DFT results

According to r2SCAN on HSE06 geometries, tungsten substituting for indium adjacent to the gallium vacancy (W_In–V_Ga) in indium gallium zinc oxide InGaZnO4 [P2/m, no. 10] (Ga and Zn ordered in rows, charge +2, spin 1, on the In site with 6 O at a mean 2.19 Å, about C1 symmetry, nucleus: In with 6 O at 2.11 to 2.29 Å, 4.99 Å from the atom with the most spin) has a ¹¹⁵In nuclear quadrupole coupling constant of 204 MHz and a Voronoi atomic spin population ρ of -0.001 electrons.
According to r2SCAN on HSE06 geometries, manganese substituting for indium (Mn_In) in bixbyite In2O3 [Ia-3, no. 206] (charge +1, spin 3/2, on the In site with 6 O at a mean 2.18 Å, about S6 symmetry, nucleus: In with 6 O at 2.12 to 2.28 Å, 3.31 Å from the atom with the most spin, mean of 6 alike) has a ¹¹⁵In nuclear quadrupole coupling constant of 146 MHz and a Voronoi atomic spin population ρ of 0.006 electrons.